First-principles data

[HSE06 on r2SCAN geometries] amorphous In-Ga-O with In:Ga = 1:5, Ga atom (bonded to 4 O; 3.88 Å from the defect) at interstitial H (charge -1; as H on metal; nearest metals Ga at 1.6 Å, Ga at 2.9 Å, In at 3.4 Å, In at 3.4 Å and Ga at 3.5 Å) (remark: such values missed their lab check; a learned potential made the glass; usually not the lowest form at this charge): C_Q (e²qQ/h) of ⁷¹Ga = -16.7 MHz
[PBEsol] IrAl in Pm-3m, No. 221, titanium atoms randomly occupying aluminum lattice sites, c = 2.8/100 per lattice site, or 6% relative to Al sites only: density of states at the Fermi level = 0.29 states/(eV atom)